Computed values

1. Tl3Sc2USe6 [C2/m]: r2SCAN+rVV10 electron density of states mass 2.2 m_e, effective density of conduction states at 300 K 8.4e+19 per cm³, distance to the next conduction band of its spin 0.01 eV, hole mass 13 m_e, hole density of states mass 12 m_e, effective density of valence states at 300 K 1.1e+21 per cm³
2. bismuth manganese tin oxide (BiMn2SnO6) [P1]: r2SCAN+U electron density of states mass 6.5 m_e, effective density of conduction states at 300 K 4.2e+20 per cm³, distance to the next conduction band of its spin 1.27 eV, hole mass 7.9 m_e, hole density of states mass 12 m_e, effective density of valence states at 300 K 9.8e+20 per cm³
3. InGe2NbO8 [I-4m2]: r²SCAN electron density of states mass 2.9 m_e, effective density of conduction states at 300 K 1.2e+20 per cm³, distance to the next conduction band 0.70 eV, hole mass 3.2 m_e, hole density of states mass 10 m_e, effective density of valence states at 300 K 8.1e+20 per cm³
4. bismuth ruthenium oxide (Bi4Ru6O19) [P1]: r²SCAN electron density of states mass 7.7 m_e, effective density of conduction states at 300 K 5.4e+20 per cm³, distance to the next conduction band of its spin 0.00 eV, hole mass 8.1 m_e, hole density of states mass 8.7 m_e, effective density of valence states at 300 K 6.4e+20 per cm³
5. cesium rubidium thallium telluride (CsRbTl2Te2) [P-3m1]: r2SCAN+rVV10 electron density of states mass 1.5 m_e, effective density of conduction states at 300 K 4.7e+19 per cm³, distance to the next conduction band 0.53 eV, hole mass 0.70 m_e, hole density of states mass 1.7 m_e, effective density of valence states at 300 K 5.3e+19 per cm³
6. CeGaSn2Cl8 [P-1]: r2SCAN+U electron density of states mass 21 m_e, effective density of conduction states at 300 K 2.4e+21 per cm³, distance to the next conduction band of its spin 0.00 eV, distance to the conduction bottom of the other spin 0.76 eV, hole density of states mass 21 m_e, effective density of valence states at 300 K 2.4e+21 per cm³
7. potassium sodium copper bromide (KNaCuBr3) [P2_1/m]: r2SCAN+rVV10 electron density of states mass 0.46 m_e, effective density of conduction states at 300 K 7.9e+18 per cm³, distance to the next conduction band 1.65 eV, hole mass 5.3 m_e, hole density of states mass 9.2 m_e, effective density of valence states at 300 K 6.9e+20 per cm³
8. rubidium sodium indium fluoride (Rb2NaInF6) [Fm-3m]: r²SCAN electron density of states mass 0.58 m_e, effective density of conduction states at 300 K 1.1e+19 per cm³, distance to the next conduction band 3.68 eV, hole mass 10 m_e, hole density of states mass 37 m_e, effective density of valence states at 300 K 5.7e+21 per cm³
9. Cs2MgCdBi2 intermetallic [P-4m2]: r2SCAN+rVV10 electron density of states mass 0.18 m_e, effective density of conduction states at 300 K 1.9e+18 per cm³, distance to the next conduction band 0.52 eV, hole mass 0.40 m_e, hole density of states mass 1.2 m_e, effective density of valence states at 300 K 3.1e+19 per cm³
10. cesium iron zirconium selenide (CsFeZrSe3) [P2_1/m]: r2SCAN+rVV10 electron density of states mass 1.9 m_e, effective density of conduction states at 300 K 6.6e+19 per cm³, distance to the next conduction band of its spin 0.12 eV, hole mass 8.7 m_e, hole density of states mass 5.8 m_e, effective density of valence states at 300 K 3.5e+20 per cm³
11. Li2CoSiO4 [Pmn2_1]: r2SCAN+U electron density of states mass 17 m_e, effective density of conduction states at 300 K 1.8e+21 per cm³, distance to the next conduction band of its spin 0.00 eV, hole mass 15 m_e, hole density of states mass 12 m_e, effective density of valence states at 300 K 1.1e+21 per cm³
12. double perovskite Ba2CaIrO6: r²SCAN electron density of states mass 1.3 m_e, effective density of conduction states at 300 K 3.5e+19 per cm³, distance to the next conduction band of its spin 0.49 eV, hole mass 2.6 m_e, hole density of states mass 3.3 m_e, effective density of valence states at 300 K 1.5e+20 per cm³